Simulation summary

At the HSE06//r2SCAN+rVV10 level, the β-Si3N4(0001) surface with OH and NH densities of 6.0 and 6.0 per nm², after 5.3 HF per nm² were adsorbed (1.50 nm² cell) (remark: a rebuilt layer, which a real surface needn't reach; the starting surface has a lower form) shows a modification-induced vacuum level shift, measured against the potential deep inside the slab of -1.09 eV.